Compound; Symmetry; Theory; Result
LiGd4CuO8; Cmmm; r2SCAN; "magnitude of CQ(Cu) 51.8 MHz; maximum copper nuclear quadrupole resonance (NQR) frequency 25.9 MHz"
CuZn(OH)3Cl; P21/m; r²SCAN+U+rVV10; "magnitude of CQ(Zn) 15.5 MHz; maximum zinc nuclear quadrupole resonance (NQR) frequency 4.49 MHz; EFG tensor eigenvalue Vzz for Cl 4.16 ×10²¹ V/m²; asymmetry parameter of the electric field gradient at Cl 0.54; magnitude of CQ(Cl) 8.22 MHz; maximum chlorine nuclear quadrupole resonance (NQR) frequency 4.31 MHz"